compound & space group & system & functional & remark & result \\
\hline
hexagonal titanium (Ti) & P6_3/mmc & (10-10)[-12-10] shear loading, all other σij = 0 & r²SCAN & in r2SCAN the structure is unstable, or nearly so, even before it's strained & strain energy at 12.2% shear strain 34.6 meV per atom; strain energy at 14% shear strain 41.3 meV per atom \\
hexagonal ruthenium (Ru) & P6_3/mmc & one-dimensional strain normal to (10-10), laterally clamped & r²SCAN & - & strain energy at 1.2% tensile strain 3.4 meV per atom; strain energy at 3% tensile strain 20.7 meV per atom; strain energy at 6% tensile strain 77.4 meV per atom; strain energy at 9% tensile strain 161.0 meV per atom; strain energy at 12% tensile strain 263.8 meV per atom \\
GaAs & F-43m & ordered alloy with Al on 1 of 8 Ga sites, neutral Ga7AlAs8 cell of symmetry F-43m, in tension along [111], other stresses relaxed & r²SCAN & - & strain energy at 1% tensile strain 1.0 meV per atom; strain energy at 2.5% tensile strain 6.2 meV per atom; strain energy at 5% tensile strain 23.7 meV per atom; strain energy at 7.5% tensile strain 51.0 meV per atom; strain energy at 10% tensile strain 86.7 meV per atom; strain energy at 12.5% tensile strain 128.4 meV per atom \\
monoclinic gallium oxide (Ga2O3) & C2/m & β-Ga₂O₃-type cell with a longest and b shortest, β = 104°, strain applied only perpendicular to the (100) planes, transverse dimensions held constant & r²SCAN & - & strain energy at 1.2% tensile strain 1.0 meV per atom; strain energy at 3% tensile strain 6.4 meV per atom; strain energy at 6% tensile strain 24.5 meV per atom; strain energy at 7.5% tensile strain 37.1 meV per atom \\